Computed values

1. lithium metahafnate (space group Immm): hybrid DFT (HSE06) calculated direct band gap 5.74 eV
2. Ba₃P₁₄ (space group P1): r²SCAN+rVV10 calculated direct band gap 0.99 eV
3. GdCu₂Si₂ (space group I4/mmm): DFT (r2SCAN) magnetic moment 0.0 μB/atom
4. Li2MgS2 (space group P63mc): r²SCANh calculated band gap 4.8 eV
5. K4Cr3O6Cl7 (space group P-1): DFT (r2SCAN) crystallographic density D_x 1.66 g cm⁻³, cohesive energy of the solid 3.85 eV atom⁻¹
6. PtZnGa (space group F-43m): PBEsol, quasi-harmonic to first order PBEsol coefficient of linear thermal expansion (CLTE) at 300 K, averaged over the three axes 9.2 ppm/°C, DFT-PBEsol average linear TEC in the range 300–1000 K 9.6 ppm/°C, mode-averaged Grüneisen parameter at 300 K calculated with the PBEsol functional 1.48, thermal pressure coefficient αK_T at 300 K (PBEsol) 3.48 MPa/K
7. Ag2VO4 (space group P-1): DFT (r2SCAN) crystallographic density D_x 5.71 g cm⁻³, formation energy with respect to competing phases 31 meV per atom, cohesive energy of the solid 4.47 eV atom⁻¹
8. CsHSO3 (space group R3m): DFT (PBE) calculated direct band gap 5.77 eV
9. VF3 (space group Imma): DFT (r2SCAN) crystallographic density D_x 3.09 g cm⁻³, cohesive energy of the solid 5.06 eV atom⁻¹ [expt.: VF3 (R-3c): density 3.36 g/cm³ (293 K, pyknometry), cohesive energy 5.09 eV per atom (heats of formation)]
10. Pt₂SBr₂ (space group Pmmm): r²SCAN+rVV10 formation enthalpy -0.4 eV atom⁻¹
11. SmPdPb (space group P6̄2m): DFT (PBE) (remark: 4f moments left out) magnetic moment 0.0 μB/atom
12. ReMn3H6 (space group R-3m): r²SCAN+rVV10 crystallographic density D_x 7.39 g cm⁻³, cohesive energy of the solid 3.17 eV atom⁻¹